Computed values

* Ba$_2$RuNbO$_6$ in I4$_1$/amd, double counting: following, bands: pbesol, kelvin: 600: PBEsol+DMFT at 600 K magnetic ions' share of the states at the poorer edge of the gap by DMFT, taken as 0 if there is no gap or a wide band sets it 0.00 %
* chalcopyrite LiGaTe2 in I-42d: r2SCAN+rVV10 net magnetic moment 0.00 μB/atom
* Al$_2$WO$_6$ in P$\bar{3}$1m: GW (G₀W₀@r2SCAN) computed band gap 4.12 eV
* Na4CdOF4 in P4/nmm, (111) surface: DFT-r2SCAN surface energy 0.50 J/m2
* IrCuZn3 in Cmmm: DFT-r2SCAN shear modulus 58 GPa, Young's modulus 155 GPa
* FeSiP in P4/nmm: DFT-r2SCAN bulk modulus 152 GPa
* Cs$_2$BaBr$_4$ in I$\bar{4}$2d: DFT-r2SCAN net magnetic moment 0.00 μB/atom
* K$_2$Si$_2$B$_6$O in R$\bar{3}$m: DFT-r2SCAN shear modulus 75.6 GPa, Young's modulus 185 GPa